Simulation summary

Task: estimate the DFT (PBEsol) result for monoclinic Hg<sub>3</sub>S<sub>2</sub>Se (Cc, No. 9).
Answer: calculated gap between filled and empty levels 0.000 eV